Q: What does HSE06 give for the point defect Nb<sub>Al</sub> in monoclinic Al<sub>3</sub>N<sub>4</sub>Y (Cm, monoclinic) (an ordered alloy, on the 2a site with 4 N neighbours at a mean 1.95 Å)?
A: The shortest Nb–N bond length, q = +2 is 1.89 Å, the off-centre displacement of the Nb atom at charge +2 is 0.15 Å, the shortest Nb–N bond length, q = +1 is 1.99 Å, the off-centre displacement of the Nb atom at charge +1 is 0.24 Å, the shortest Nb–N bond length, q = 0 is 2.07 Å and the off-centre displacement of the Nb atom at charge 0 is 0.27 Å.

Q: What does r²SCAN+rVV10 give for the band of the skeletal bend at B bonded to two F and two Rh (mixed with the antisymmetric Rh-B stretch of B bonded to two F and two Rh; the lower in wavenumber of 2 such; one mode per cell) at the reacting site before the step F* + BF2* → BF3 (earlier: BF3 dissociates at its bond to F) on bare Rh(111) (1.0 nm² cell) (remark: not checked against measurements)?
A: The per-cell infrared absorption intensity for light polarized normal to the surface is 0.6 km/mol.

Q: What does r2SCAN give for a Ga atom (bonded to 4 O; to 5 O without the defect; 3.70 Å from the defect) at interstitial H (charge -1; as a hydroxyl; nearest metals Ga at 2.3 Å, Ga at 2.6 Å, Ga at 2.7 Å, Zn at 3.0 Å and Ga at 3.2 Å) in amorphous Ga-Zn-O with Ga:Zn = 5:1 (remark: not checked against measurements; a learned potential made the glass; metals trap two of the electrons; includes a lasting rearrangement of the glass; without the cell's charged background, about 0.2 eV higher per unit of positive charge; with the core hole its sign may differ)?
A: The initial-state Ga 1s core-level binding energy shift relative to the Ga average in the defect-free film is 0.01 eV and the initial-state Ga 1s core-level binding energy shift relative to the same atom in the defect-free structure is 0.07 eV.

Task: estimate the HSE06 ΔSCF on r²SCAN+rVV10 geometries result for an N atom (in C7H17HfN2O2; bonded to 2 C and Hf; one of 2 alike) of the adsorbed product of the step O-Hf(NEtMe)3* + HCOOH → O-Hf(NEtMe)2(O2CH)* + HNEtMe (earlier: Hf(NEtMe)4 binds at O-H and loses NEtMe as HNEtMe) on α-cristobalite SiO<sub>2</sub>(101) with 4.9 Q³ silanols/nm² (coverage 0.61 per nm²) (remark: not checked against measurements; the product may have lower forms).
Answer: XPS chemical shift of N 1s referenced to N bonded to 2 C and one Hf in TEMAHf vapor 0.52 eV

Q: What does r²SCAN+rVV10 on rev-vdW-DF2 geometries give for an ordered monolayer of the thiol C10H5F17S (R-SH → RS* + ½ H2, R = 1H,1H,2H,2H-perfluorodecyl) on bare tetragonal W<sub>2</sub>N(001), of the β-Mo<sub>2</sub>N type (remark: this kind of calculation missed its lab check)?
A: The coverage Γ of lowest E per molecule (tested at 2.18, 2.73 and 3.64) is 2.73 molecules/nm².

Q: What does ωB97M-V/SMD//B3LYP-D4 with no outer waters give for the [Bi(C<sub>6</sub>H<sub>4</sub>O<sub>2</sub>)(OH)(H<sub>2</sub>O)<sub>2</sub>] species in an aqueous medium (roughly square pyramidal, singlet, ligand bound by 2 phenolic O; ligand, in any protonation state: catecholate)?
A: The highest occupied molecular orbital (HOMO) energy is -7.607 eV, the orbital energy of the possibly diffuse LUMO is 0.772 eV, the ΔE<sub>solv</sub> (continuum model) is -161.6 kJ/mol and the dipole magnitude is 13.11 D.

Q: What does LAK on r²SCAN geometries give for an O atom (bonded to 3 Ga; 2.79 Å from the defect) (the higher in coupling of 2 such) at an O vacancy with two H 3.4 and 5.8 Å away (charge +2; as one H on metal and a hydroxyl; the missing O was bonded to 2 Ga and 1 Zn; the metals nearest to the vacant site are Ga at 1.7 Å, Ga at 2.0 Å, Zn at 2.2 Å, Ga at 3.3 Å and Zn at 3.4 Å) in amorphous Ga-Zn-O with Ga:Zn = 2:1 (remark: such values missed their lab check; a learned potential made the glass; includes a lasting rearrangement of the glass)?
A: The nuclear quadrupole coupling constant C_Q of ¹⁷O is 6.01 MHz.

Task: estimate the r²SCAN ΔSCF on r²SCAN+rVV10 geometries result for an N atom (bonded to 2 C and Al; one of 3 alike) of intact adsorbed Al(NMe2)3 on O-covered Ir(111) (0.25 ML, fcc sites, 2×2) (coverage 0.98 per nm²) (remark: its lab check passed, but had no case like this).
Answer: N 1s binding energy (referenced to the Fermi level, calibrated to one measured line) 397.69 eV

Task: estimate the HISS result for N_O near the a-SiO<sub>2</sub>/a-InGaZnO<sub>4</sub> interface (6.5 Å into the amorphous InGaZnO4 from interface 1, at a site bonded to 1 Ga + 1 In + 1 Zn) (remark: one site in one model; includes a wider rearrangement of the stack; a lower state of another sort isn't counted; not converged with the cell's size; an unsure charge correction; the same calculation in HSE06 missed its lab check).
Answer: defect effective U parameter centered on charge state +4 1.67 eV

Q: What does HSE06 give for the point defect B<sub>Si</sub> in tetragonal O<sub>4</sub>SiZr (I4<sub>1</sub>/amd, tetragonal) (with the pure elements as reservoirs) (remark: not checked against measurements)?
A: The formation energy with the Fermi level at midgap is 2.38 eV, the most stable charge state with the Fermi level at midgap is -1 e, the E<sub>form</sub> at the VBM (q = +2) is 3.10 eV, the E<sub>form</sub> at the VBM (q = +1) is 3.31 eV and the E<sub>form</sub> at the VBM (q = -1) is 5.61 eV.

Task: estimate the HISS result for interstitial H near the interface of amorphous HfO2 on monolayer WSe2 (5.3 Å into the amorphous HfO2 from interface 1, bonded to 1 O at charge +1, bonded to 3 Hf at charge -1) (remark: one site in one model; its depth differs with its charge; the same calculation in HSE06 missed its lab check).
Answer: Fermi level at the +1/-1 charge-state crossover, relative to the monolayer WSe<sub>2</sub> VBM 1.63 eV

Task: estimate the r²SCAN-D4//ωB97X-D3(BJ) result for the homogeneous gas reaction in which WHBr<sub>4</sub> and SiH<sub>4</sub> swap ligands to yield WH<sub>2</sub>Br<sub>3</sub> and SiH<sub>3</sub>Br (remark: not checked against measurements; strong spin-orbit coupling is left out).
Answer: Δ<sub>r</sub>H(298 K) 7.5 kJ/mol

Task: estimate the r²SCAN+rVV10 result for an α-In<sub>2</sub>Se<sub>3</sub>-type monolayer of In<sub>2</sub>SeTe<sub>2</sub> (Se-In-Te-In-Te from the bottom) (the polar form is the one with its fourfold metal below, in a form with sixfold metals and the middle anion off-centre, on its own relaxed lattice) (remark: not checked against measurements; rough, as the gap is nearly or fully closed).
Answer: relative energy with respect to the polar structure -16.01 meV per 5-atom cell

Q: What does r²SCAN+rVV10 give for one Ne atom in a-MgSiO<sub>3</sub> (at one cell's bottleneck, in a ring of 2 Mg, 3 Si and 5 O atoms, centred 2.03 Å from the nearest atom of the undisturbed glass, closest contact Ne to O 2.31 Å) (remark: not checked against measurements; a learned potential made the glass; bonds of the glass change)?
A: The gas permeation barrier, taken as the maximum insertion energy along the easiest path through the glass with respect to the free gas is 1.30 eV, the E<sub>TS</sub> − E<sub>min</sub> for diffusion (TS: highest point of the easiest path through the glass, min: lowest-energy site) is 1.35 eV and the change in the permeation barrier due to zero-point motion is 0.04 eV.

Task: estimate the HISS result for an interstitial O atom near the interface of a HfSiO<sub>4</sub> layer on Si(001) (0.7 Å into the Si from interface 2, the lower (001) face of Si against HfSiO4, bonded to 2 Si at charge 0, Fermi level at the VBM of Si, against O2 molecules) (remark: one site in one model; not checked against measurements).
Answer: formation energy of the defect with charge q = 0 -4.00 eV

Task: estimate the r²SCAN+rVV10 result for Ca single atom + V_Se(top) in free-standing 1T-HfSe<sub>2</sub> monolayer (at the transition state for passing through) (remark: the spin state depends on the k-mesh).
Answer: Hirshfeld magnetic moment of Ca 0.05 μ_B and net spin moment 2 μ_B